Calculated properties

In3B5Sb8 (space group P3m1); revPBE+D3(BJ); DOS near EF (about ±0.4 eV) 0.381 states/eV per atom